DFT results

ordered NaCl0.2Br0.8 [I4/mmm] by DFT-PBE -> CBM effective mass 0.34 mₑ
Pb2ZnF6 (lead zinc fluoride) [I4/mmm], 5 GPa by r2SCAN+rVV10 -> CBM effective mass 0.80 mₑ
8H-SiC [P6_3mc], uniaxial strain ε = -1.5% along [11-20] by GFN1-xTB (tight binding) -> CBM effective mass 0.54 mₑ [experiment: unstrained SiC (phase not stated): electron mass = 0.6 m_e (mean value)]
rock-salt KI by DFT-r2SCAN -> CBM effective mass 0.34 mₑ [experiment: electron mass = 0.536 m_e (polaron mass, cyclotron resonance)]
CuScCl4 (copper scandium chloride) [P2/m] by DFT-r2SCAN (remark: doubtful) -> CBM effective mass 1.78 mₑ
ordered YSc1.5AlIn0.5N4 [Pmm2] by DFT-PBE -> CBM effective mass 0.33 mₑ
NiV2O6 (nickel vanadium oxide), ultrathin sheet by PBEsol+U -> CBM effective mass 1.10 mₑ
Bi3SbTe6, sheet, +0.8% biaxial strain in its plane by DFT-r2SCAN -> CBM effective mass 0.11 mₑ
ordered In0.5Ga0.5Se [P3m1], ε_biax = -0.75% in the (0001) plane by r2SCAN+D3(BJ) -> CBM effective mass 0.14 mₑ
W3MoSe8 [Imm2], +1% biaxial strain in the (001) plane, other dimensions held by DFT (LDA) (remark: doubtful) -> CBM effective mass 0.52 mₑ
HfZrO4 [P-4m2], +2.25% shear strain between [110] and [001] by PW91 -> CBM effective mass 0.90 mₑ
K3TaO8 (potassium tantalum oxide) [I-42m], ε_biax = -1.5% in the (001) plane by r2SCAN+D3(BJ)-ATM -> CBM effective mass 1.53 mₑ
Mg2GeO4 [P-3m1], ε_biax = +1% in the (0001) plane by DFT-PBE -> CBM effective mass 0.37 mₑ
ordered Cd0.5Zn0.5WO4 [P2], ε_biax = -2% in the (001) plane by DFT-PBEsol -> CBM effective mass 2.16 mₑ
ferroelectric NaNO2 by DFT-PBE -> CBM effective mass 3.09 mₑ
CuAu-I Ga0.5Al0.5As, [100] axis strained by +3%, remaining dimensions unchanged by PBE+D3(BJ) -> CBM effective mass 0.15 mₑ